[DFT-HSE06] K2PdTe2 [Immm]: computed E_g^dir = 1.93 eV, computed band gap with SOC = 0.78 eV
[r2SCAN+rVV10] SrNb2Se4 [P21/m], (100) facet: work function φ = 4.6 eV
[DFT-r2SCAN] ScTiN2 [P4/nmm]: volume = 10 Å3/atom
[r2SCAN+rVV10] LiCdZnTe3 [P-3m1], (11-22) facet: work function φ = 4.7 eV
[DFT-r2SCAN] half-Heusler TiRhSb: volume = 19 Å3/atom
[DFT-r2SCAN] Cd2RuCl6 [C2/m]: ΔE_f = -1.1 eV per atom
[DFT-r2SCAN] FeCo2Pd6 [P-31m]: total magnetic moment per atom = 1.0 μB per atom
[r2SCAN+rVV10] B2AsP [P3m1]: density = 4.20 g/cc, energy above the lowest-energy combination of other phases = 39 meV atom⁻¹, cohesive energy per atom = 5.08 eV per atom